Calculated properties

r²SCAN predicts that Mg5Ga4Al4 (P-1) has a lattice constant a of 4.113 Å, a lattice constant b of 7.958 Å and a lattice constant c of 7.958 Å.
r²SCAN+rVV10 gives In replacing Ge (site 2 of 2) in Sn2Ge4Te7 (R-3m) (1/16 substitution) a density of states within about 0.4 eV of the Fermi level of 0.397 states/eV per atom.
PET-OMat-S (machine-learned potential) predicts that HfNb2P (Cmcm) has a bulk modulus of 167 GPa.
r²SCAN predicts that Ir3Ni(100) (I4/mmm) (film thickness 7.5 Å) has a mean distance to the nearest neighbour of 2.579 Å, a distance between the film's outermost nuclei of 5.520 Å and a shortest distance between two atoms of 2.537 Å.